Computed values

Calculations on Ti5Ge2As2 [Cmce] with r2SCAN yield a resistivity × MFP, worst axis of 44.6 ×10⁻¹⁶ Ω m².

Calculations on orthorhombic VMg₂BiO₆ [#62] with r2SCAN yield a size of the V NMR quadrupolar coupling CQ of 1.15 MHz and a highest pure quadrupole resonance frequency of vanadium of 0.235 MHz.

With r2SCAN, we obtain for hexagonal Ga₃Zn₆La₂ [#189] a 5d orbital population per La atom (occupied states) of 2.5, a normalized first moment of the occupied La 5d projected density of states about EF of -2.17 eV, a 4f orbital population per La atom (occupied states) of 0.2, a normalized first moment of the occupied La 4f projected density of states about EF of -1.37 eV, a 3d orbital population per Zn atom (occupied states) of 10 and a normalized first moment of the occupied Zn 3d projected density of states about EF of -7.34 eV.

With r2SCAN, we obtain for HfCrZn4 [F-43m] a reflectance at 450 nm of 54 %, a reflectance at 550 nm of 55 %, a reflectance at 633 nm of 55 % and a reflectance at 650 nm of 54 %.

Calculations on orthorhombic RuScSi₂ [#62] with r2SCAN yield an imaginary dielectric function ε2 (interband only) at 3 eV of 16 and an imaginary dielectric function ε2 (interband only) at 5 eV of 12.

With r2SCAN, we obtain for SrPu4O12 [C2/m] a theoretical band gap Eg of 0.42 eV.

With r²SCAN+rVV10 shifted to the HSE06 gap, we obtain for Ga2SbTe4 [P4/nnc] a theoretical absorption onset relative to the band gap of 0.27 eV, a direct absorption onset at α = 10 μm⁻¹ of 2.02 eV, an α_dir(589 nm) of 13 per μm and a η_max of an ideal 0.5 μm thick solar cell (direct transitions only) of 24.7 %.

With r²SCAN + spin-orbit coupling, we obtain for monoclinic Mg₂Ca₂As₃ [#12] a valence-band spin splitting of 0.00 meV, a spin-splitting parameter α of the valence band of 0.00 eV Å, a SOC-induced conduction-band spin splitting of 0.00 meV and a spin-splitting strength α in the conduction band of 0.00 eV Å.

Calculations on orthorhombic BiLa₂AsO₆ [#36] with HSE06 yield a theoretical smallest direct band-gap energy Eg,dir of 3.70 eV, a theoretical SOC-corrected band gap of 3.30 eV and a theoretical min. direct gap (incl. SOC) of 3.51 eV.

Calculations on Al2VF9 [P-3m1] with r²SCAN+U yield an energy separation between the spin-up and spin-down valence band maxima of 2.97 eV and a CBM offset between the two spin channels of 1.27 eV.

With r2SCAN, we obtain for EuYbH2Br2 [P4mm] a magnitude of the Eu spin magnetic moment with spin-orbit coupling of 6.66 μ_B and a total spin magnetic moment with spin-orbit coupling of 6.99 μB per formula unit.

Calculations on orthorhombic InPd₃Hf₂ [#65] with r2SCAN yield an imaginary dielectric function ε2 (interband only) at 3 eV of 9.5 and an imaginary dielectric function ε2 (interband only) at 5 eV of 13.

With HSE06, we obtain for Rb3SmDy2Se6 [C2/m] (remark: 4f levels left out) a theoretical smallest direct band-gap energy Eg,dir of 3.18 eV.

With r²SCAN+rVV10, we obtain for C18H12CuS12 [P-1] a 3d orbital population per Cu atom (occupied states) of 9.5, a normalized first moment of the occupied Cu 3d projected density of states about EF of -3.39 eV, a 2p orbital population per C atom (occupied states) of 3.1, a 1s orbital population per H atom (occupied states) of 0.7, a normalized first moment of the occupied H 1s projected density of states about EF of -6.31 eV and a 3p orbital population per S atom (occupied states) of 4.0.

Calculations on Zr4GaAsN2 [P-6m2] with r2SCAN yield a resistivity × MFP, worst axis of 37.1 ×10⁻¹⁶ Ω m².

Calculations on Ba5PbP2 [I4/mcm] with r²SCAN+rVV10 yield a 3p orbital population per P atom (occupied states) of 4.9 and a centre of gravity of the occupied P 3p states with respect to the top of the valence band of -1.84 eV.